* In₂BNP₂ [No. 156], Si at the B position, 1 in 4: PET-OMat-S (machine-learned potential) energy of substitution -0.63 eV
* BiAlO₃ [No. 99], Cd at the Al position, 1 in 8: HSE06 hybrid DFT (remark: doubtful: it includes the strain energy of another functional's geometry) energy of substitution 7.52 eV
* YMnC2 [P63/mmc], (11-20) surface, 8.4 Å film: HSE06 hybrid DFT density of states within about 0.2 eV of the Fermi energy 0.188 states/eV per atom, spin polarisation near the Fermi level -22.75 %
* NbSn₅ [No. 51]: r2SCAN meta-GGA density of states within about 0.4 eV of the Fermi energy 0.432 states/eV per atom
* Mg₃HgZn₂S₆ [No. 8], Au at the Mg position (site 2 of 3), 1 in 9: SevenNet-l3i5 (machine-learned potential) energy of substitution 3.31 eV
* SrNi₂Ge [No. 194], neutral Ni antisite on the Ge site, 32-atom cell: r2SCAN meta-GGA average outward relaxation of the first-neighbor shell around the defect -0.019 Å, maximum host-atom displacement Δr_max 0.043 Å
* Co₂GaGe₂(0001) slab [No. 164], 9.4 Å film: r2SCAN meta-GGA density of states within about 0.2 eV of the Fermi energy 0.531 states/eV per atom
* Mg7TiH16 [Fm-3m], neutral Mg vacancy (site 1 of 2), 24-atom cell: PBEsol+DMFT max. long-lived d moment (PM state) 0.798 μB, largest instantaneous d-shell magnetic moment 1.665 μB